compound	symmetry	case	functional	ionization energy [eV]
rhombohedral bismuth triselenide	-	two-dimensional (2D) nanosheet, 1 layer	PBE+D3(BJ)	5.94
beta-germanium(IV) nitride	P6_3/m	(0001) face, 4.6 Å film	SCAN	6.33
Nb2SeS3Br4	Cm	two-dimensional (2D) nanosheet, 3 layers	optB88-vdW	5.64
AlGaAs2	-	(11-20) thin film, about 8 Å thick ({110} on the underlying cubic axes)	DFT (LDA)	5.39
Ga3PAsSb	P3m1	(11-20) face, 6.1 Å film	DFT-PBE	4.88
3R-molybdenum(IV) selenide	-	two-dimensional (2D) nanosheet, 1 layer	PBE+D3(BJ)	5.28
lead dibromide	R-3m	two-dimensional (2D) nanosheet, 2 layers	DFT (LDA)	7.18
GaInN2	P3m1	(11-20) face, 8.4 Å film	DFT-PBEsol	5.46